Simulation summary

near-interface oxygen vacancy in a-Hf₀.₅Zr₀.₅O₂/a-SiO₂, 1.3 Å into the amorphous Hf0.5Zr0.5O2 from interface 2, total charge +1, reaction: H in the O vacancy → the vacancy + H on a nearby anion by HSE06 + transition-state theory with a kT/h prefactor (remark: one path at one site in one model; not checked against measurements) => log10 of the zero-point-corrected forward rate per second (at 125 °C) -21.0, log10 of the zero-point-corrected forward rate per second (at 400 °C) -6.9, log10 of the zero-point-corrected reverse rate per second (at 125 °C) 8.7, log10 of the zero-point-corrected reverse rate per second (at 400 °C) 10.6